Calculated properties

| crystal | system | functional | remark | result |
|---|---|---|---|---|
| amorphous indium zinc oxide with an atomic In:Zn ratio of 2:1 | In atom (bonded to 6 O; 2.80 Å from the defect) at interstitial H (charge +1; as a hydroxyl; nearest metals Zn at 2.3 Å, In at 2.6 Å, In at 2.7 Å, In at 2.8 Å and In at 2.8 Å) | LAK on r2SCAN geometries | such values missed their lab check, which had only other elements; a learned potential made the glass | quadrupole coupling constant C_Q of ¹¹⁵In 200 MHz |
| amorphous InGaZnO4 of low density (5.24 g/cm³) | In atom (bonded to 6 O at 2.05 to 2.34 Å), defect-free, quenched sample 5 | LAK on r2SCAN geometries | such values missed their lab check, which had only other elements; a learned potential made the glass | quadrupole coupling constant C_Q of ¹¹⁵In -287 MHz |
| amorphous In2O3 | In atom (bonded to 6 O; 3.35 Å from the defect) at an O vacancy holding one H (charge +1; as H on metal; the missing O was bonded to 3 In; nearest metals In at 1.6 Å, In at 2.2 Å, In at 2.4 Å, In at 3.1 Å and In at 3.8 Å) | LAK on r2SCAN geometries | such values missed their lab check, which had only other elements; a learned potential made the glass; includes a lasting rearrangement of the glass | quadrupole coupling constant C_Q of ¹¹⁵In 230 MHz |
| amorphous In-Ga-Zn oxide (In:Ga:Zn = 2:1:2) | In atom (bonded to 4 O; to 5 O without the defect; 2.59 Å from the defect) at an O vacancy holding one H (charge +1; as H on metal; the missing O was bonded to 3 In and 1 Zn; nearest metals Zn at 1.8 Å, In at 2.2 Å, In at 2.4 Å, In at 2.6 Å and In at 3.2 Å) | r2SCAN | such values missed their lab check, which had only other elements; a learned potential made the glass; the sign means little, as η is near 1 | quadrupole coupling constant C_Q of ¹¹⁵In 235 MHz; EFG asymmetry parameter η 0.90 |
| a-In–Ga–Zn–O with cation ratio In:Ga:Zn = 1:1:4 | In atom (bonded to 5 O and 1 H; to 5 O without the defect; 2.21 Å from the defect) at interstitial H (charge -1; as H on metal; nearest metals Ga at 1.6 Å, In at 2.2 Å, Zn at 2.5 Å, In at 3.4 Å and Ga at 3.5 Å) | LAK on r2SCAN geometries | such values missed their lab check, which had only other elements; a learned potential made the glass; usually not the lowest form at this charge; includes a lasting rearrangement of the glass | quadrupole coupling constant C_Q of ¹¹⁵In -204 MHz |
| amorphous indium gallium oxide with an atomic In:Ga ratio of 2:1 | In atom (bonded to 5 O at 2.08 to 2.24 Å), quenched, defect-free, sample ID 1 | LAK on r2SCAN geometries | such values missed their lab check, which had only other elements; a learned potential made the glass | quadrupole coupling constant C_Q of ¹¹⁵In 193 MHz |
| amorphous indium gallium oxide with an atomic In:Ga ratio of 1:1 | In atom (bonded to 6 O; 3.97 Å from the defect) at an O vacancy holding one H (charge +1; as H on metal; the missing O was bonded to 2 In and 1 Ga; nearest metals In at 1.8 Å, In at 2.0 Å, Ga at 2.8 Å, In at 3.6 Å and Ga at 3.7 Å) | LAK on r2SCAN geometries | such values missed their lab check, which had only other elements; a learned potential made the glass; includes a lasting rearrangement of the glass | quadrupole coupling constant C_Q of ¹¹⁵In 237 MHz |
| a-In–Ga–Zn–O with cation ratio In:Ga:Zn = 1:4:1 | In atom (bonded to 6 O; 3.19 Å from the defect) at interstitial H (charge -1; as H on metal; nearest metals Ga at 1.6 Å, Ga at 2.9 Å, Ga at 3.1 Å, In at 3.2 Å and In at 3.2 Å) | HSE06 on r2SCAN geometries | such values missed their lab check, which had only other elements; a learned potential made the glass; usually not the lowest form at this charge; includes a lasting rearrangement of the glass | quadrupole coupling constant C_Q of ¹¹⁵In 79 MHz |
| a-In–Ga–Zn–O with cation ratio In:Ga:Zn = 4:1:1 | In atom (neighbours O at 2.04, 2.12, 2.12 and 2.31 Å; H at 1.87 Å; nearest metal Zn at 3.19 Å; 1.87 Å from the defect) at an O vacancy holding one H (charge +1; as H on metal; the missing O was bonded to 3 In and 1 Zn; nearest metals In at 2.0 Å, In at 2.2 Å, Zn at 2.3 Å, In at 2.4 Å and Zn at 3.2 Å) | HSE06 on r2SCAN geometries | such values missed their lab check, which had only other elements; a learned potential made the glass | quadrupole coupling constant C_Q of ¹¹⁵In -151 MHz; EFG asymmetry parameter η 0.62 |
| a-In–Ga–Zn–O with cation ratio In:Ga:Zn = 3:2:1 | In atom (bonded to 5 O; 3.48 Å from the defect) at an O vacancy holding one H (charge -1; as H on metal; the missing O was bonded to 2 In, 1 Ga and 1 Zn; nearest metals Ga at 2.1 Å, In at 2.1 Å, Zn at 2.4 Å, In at 2.5 Å and In at 3.6 Å) | LAK on r2SCAN geometries | such values missed their lab check, which had only other elements; a learned potential made the glass; metals trap two of the electrons, and in HSE06 such forms are almost never as stable as charge +1; includes a lasting rearrangement of the glass | quadrupole coupling constant C_Q of ¹¹⁵In -220 MHz |
| a-In–Ga–Zn–O with cation ratio In:Ga:Zn = 4:2:3 | In atom (bonded to 5 O; 3.77 Å from the defect) at an O vacancy (charge 0; the missing O was bonded to 3 In and 1 Zn; nearest metals In at 1.7 Å, In at 2.1 Å, Zn at 2.4 Å, In at 2.7 Å and Zn at 3.1 Å) | HSE06 on r2SCAN geometries | such values missed their lab check, which had only other elements; a learned potential made the glass; it may ionize in a larger cell; the sign means little, as η is near 1 | quadrupole coupling constant C_Q of ¹¹⁵In 174 MHz |
| amorphous indium gallium oxide with an atomic In:Ga ratio of 3:1 | In atom (bonded to 5 O; 3.92 Å from the defect) at an O vacancy (charge 0; the missing O was bonded to 2 In and 2 Ga; nearest metals Ga at 1.8 Å, In at 1.9 Å, Ga at 2.2 Å, In at 2.7 Å and Ga at 3.3 Å) | LAK on r2SCAN geometries | such values missed their lab check, which had only other elements; a learned potential made the glass; it may ionize in a larger cell | quadrupole coupling constant C_Q of ¹¹⁵In -204 MHz |